Simulation summary

| Formula | Space group | Method | Remark | Result |
|---|---|---|---|---|
| ErSI | Pmmn | DFT-HSE06 | 4f levels left out | theoretical minimum direct band gap 3.46 eV; theoretical band gap including spin-orbit coupling 3.27 eV; theoretical direct band gap with SOC 3.27 eV |
| tetragonal Ba2YPd3Sb4 | P-4m2 | r²SCAN+rVV10 | - | unscreened Drude plasma energy 2.75 eV; minimum unscreened ħω_p over polarizations 1.19 eV; lowest plasmon frequency 12.11 eV; opaque-surface solar absorptance α_sol 56 %; visible transmittance T_vis at a film thickness of 10 nm 40 %; hyperbolic bandwidth 0.00 eV |
| Y2Ni2Si3 | Cmcm | DFT-r2SCAN | - | E_f -0.81 eV atom⁻¹ |
| PdTeO3 | C2/m | r²SCAN+rVV10 shifted to the HSE06 gap | - | static refractive index n(0) 2.27; ion-clamped dielectric constant 5.16; index of refraction n for 589 nm light 2.40; optical birefringence (λ → ∞) 0.224; birefringence (λ = 589 nm) 0.289; direct absorption edge (α = 1 μm⁻¹) 2.67 eV |
| orthorhombic CeRh | Cmcm | DFT-r2SCAN | - | λ at the reflectance dip 670 nm; reflectance R(λ_dip) 52 % |
| LuMn2Ge2 | I4/mmm | DFT-r2SCAN | - | Im ε_inter at ħω = 0.5 eV 47; Im ε_inter at ħω = 0.75 eV 26; Im ε_inter at ħω = 1 eV 26; Im ε_inter at ħω = 1.25 eV 22; Im ε_inter at ħω = 1.5 eV 22; Im ε_inter at ħω = 2 eV 16 |
| cubic La2Bi2O7 | Fd-3m | DFT-r2SCAN | - | plasma energy 1.72 eV; rms electron group velocity at E_F 1.86 ×10⁵ m/s; product of resistivity and mean free path 33.2 ×10⁻¹⁶ Ω m² |
| tetragonal RbTl(HF2)2 | I422 | DFT-HSE06 | - | theoretical minimum direct band gap 6.74 eV; theoretical band gap including spin-orbit coupling 5.77 eV; theoretical direct band gap with SOC 6.06 eV |